1. CeThPoO₆ in Cm: HSE calculated bandgap energy 2.97 eV
2. Cs₂Se₂O₅ in C2/c: HSE calculated bandgap energy 4.88 eV
3. lautite (CuAsS): HSE calculated bandgap energy 0.57 eV
4. CaBePH in P4/nmm: HSE calculated bandgap energy 1.82 eV
5. MgPdAl in P4/nmm: r²SCAN calculated bandgap energy 0.00 eV
6. BaI₂·H₂O in Pnma: HSE calculated bandgap energy 4.66 eV
7. CrSI in P42/mmc: HSE calculated bandgap energy 0.94 eV
8. Rb₂NaSbF₆ in Fm3̄m: HSE calculated bandgap energy 5.41 eV